{"formula": "hydroxylated monoclinic HfO2(-111) surface bearing 2.3 terminal OH/nm² and 2.3 bridging OH/nm², after 4.6 OH/nm² were substituted by Br", "case": "cell area 1.31 nm²", "xc": "rev-vdW-DF2//r2SCAN+rVV10", "ΔE_vac vs. the unmodified surface (referenced to the potential deep in the slab) [eV]": 1.04}
{"formula": "HF/Si(100) at a coverage of 3.4 HF per nm², starting from the clean p(2×2) buckled-dimer surface", "case": "cell area 1.18 nm²", "xc": "HSE06//r2SCAN+rVV10", "remark": "r2SCAN+rVV10 missed its lab check on level shifts", "ΔE_vac vs. the unmodified surface (referenced to the potential deep in the slab) [eV]": 0.44}
{"formula": "hydroxylated bixbyite In2O3(111), with 3.4 bridging OH per nm², after replacing 0.6 OH per nm² by Cl", "case": "1.78 nm² cell", "xc": "HSE06//r2SCAN+rVV10", "ΔE_vac vs. the unmodified surface (referenced to the potential deep in the slab) [eV]": 0.37}
{"formula": "rearranged form of bare β-Si3N4(0001), after replacing 2 N by 3 O at 4.0 places per nm²", "case": "cell area 1.50 nm²", "xc": "HSE06//r2SCAN+rVV10", "remark": "a rebuilt layer, which a real surface needn't reach", "ΔE_vac vs. the unmodified surface (referenced to the potential deep in the slab) [eV]": 0.35}
{"formula": "H/AlN(10-10) with 13.0 H atoms nm⁻² adsorbed on the originally clean surface", "case": "cell area 0.93 nm²", "xc": "r2SCAN+rVV10", "ΔE_vac vs. the unmodified surface (referenced to the potential deep in the slab) [eV]": 1.13}